## MnSn2 (I4/mcm), (211) surface
r²SCAN results
surface energy γ: 0.8 J/m²

## cubic Nb3Al2C(211) slab (P4_132)
r²SCAN results
surface energy γ: 2.5 J/m²

## CaAu2Zn3 (P6/mmm), (10-10) surface
r²SCAN results
surface energy γ: 1.0 J/m²

## orthorhombic CaAg10Zn2(100) slab (Fmmm)
r²SCAN results
surface energy γ: 0.9 J/m²